the reaction MoCl5* → MoCl4* + Cl* on Mo(110) precovered with 5.3 Cl per nm², 1.12 nm² cell by harmonic transition-state theory on optB88-vdW//rev-vdW-DF2 (remark: the same calculation in rev-vdW-DF2 missed its lab check on clean surfaces' barriers; the layer rearranges into a higher form than its reference, and a lower one may exist; the barrier may be too low, as DFT didn't follow the whole path) -> log10(reaction probability per collision from the gas) at 300 °C, site blocking by the layer ignored 0.0
PSG with a cation fraction P/(P + Si) of 1/9 (model Si$_{32}$P$_{4}$O$_{74}$), reaction Si-O + HCl → Si-Cl + H-O of one molecule with one Si-O bond, local geometry of one site selected for a low transition state: Si–O 1.63 Å, Si–O–Si 127°, 4 O nearest neighbours at the attacked Si, 2 Si at the leaving O by r2SCAN+rVV10 (remark: this method missed its lab check on reaction energies; the glass is a bond-switching model) -> energy of the product minus that of the free molecule plus the empty glass 0.18 eV
restructured amorphous SiO$_{2}$ surface bearing OH groups following uptake of 2.8 HF per nm², reaction HF(g) → HF(surface, split or whole), 1.45 nm² supercell by HSE06//r2SCAN+rVV10 (remark: not checked against measurements; a rebuilt layer, which a real surface needn't reach; one patch of a glass that a learned potential made) -> mean energy change of the reaction on going from zero to this coverage -0.83 eV, coverage-averaged reaction energy, 1.4 nm⁻² → this coverage -0.76 eV
the reaction Ni(acac)2* → Ni(acac)* + acac* on Ni/Si-terminated NiSi(111), acac: acetylacetonate by RPBE//rev-vdW-DF2 (remark: DFT didn't follow the whole path) -> apparent activation barrier, referenced to the gas-phase reactant 0.21 eV